First-principles data

- a free-standing (001) film of 6 cation layers cut from polar orthorhombic (Pca21) HfO2, polar axis c, with 2 × (OH⁻ added on the positive face and H⁺ added on the negative face) per 26 Å² cell, faces named by its polarization as cut: HSE06 on r2SCAN+rVV10 geometries (remark: not checked against measurements; the film left that phase as it relaxed, and what it became depends on the search; sensitive to the arrangement of H) ΔE_vac (P+ surface minus P− surface) 0.00 eV
- free-standing Hf₀.₅Zr₀.₅O₂ slab (parent phase: polar orthorhombic Pca21, orientation: (111), cation layers: 5), polarization along c, alternating Hf and Zr planes, 2 O replaced by NH per 45 Å² cell on each surface: LDA on r2SCAN+rVV10 geometries (remark: not checked against measurements; sensitive to the arrangement of H) ΔE_vac (P+ surface minus P− surface) -1.40 eV
- free-standing ZrO₂ slab (parent phase: polar orthorhombic Pca21, orientation: (001), cation layers: 6), bulk polarization along c, 1×2 supercell, OH⁻ on the positive termination and H⁺ on the negative one, each at a coverage of 2 per 53 Å² cell: PBEsol on r2SCAN+rVV10 geometries (remark: not checked against measurements; sensitive to the arrangement of H) ΔE_vac (P+ surface minus P− surface) 0.88 eV